Calculations on the (010) surface of NbVSb4 [Cm] (5.4 Å film) with HISS yield an electronic DOS in a window of about ±0.2 eV centered on the Fermi energy of 0.482 states/eV per atom.
With DFT (r2SCAN), we obtain for orthorhombic Zr2VN3(0 1 0) surface [Immm] (4.5 Å film) a net spin moment of 0.27 μB per atom.
With DFT (r2SCAN), we obtain for a substitutional selenium impurity at the aluminum site in beta-AgAlO2 (1 in 8) an a-axis length of 5.440 angstrom, a lattice parameter b of 7.061 angstrom, a lattice constant c of 5.425 angstrom, a ⟨dNN⟩ (dopant site, 4-fold coordination) of 1.844 angstrom and a relative variation of the volume per atom of 1.863 %.
With DFT (LDA), we obtain for neutral antisite antimony on the copper sublattice in hexagonal Sc4CuC2Sb [P-6m2] (32-atom cell) an electronic DOS in a window of about ±0.4 eV centered on the Fermi energy of 0.440 states/eV per atom.
With DFT (LDA), we obtain for tetragonal TiCuSb(0 0 1) surface [I4/mmm] (20.1 Å film) an E_vac − EF of 3.93 eV.
With DFT (r2SCAN), we obtain for a substitutional magnesium impurity at the silicon site (site 4 of 5) in 15R-SiC (1 in 35) a substitutional energy of 4.54 eV.
Calculations on P substituting for N in MnCN2 [R-3m] (1 in 16) with PBEsol+U yield a total spin moment per cell of 0.000 μB and a maximum site-projected spin moment of 4.608 μB.
With PET-OMat-S (machine-learned potential), we obtain for monoclinic Ba2PtAs2(0 1 0) surface [C2/m] (8.5 Å film) a surface energy σ of 0.57 J m-2.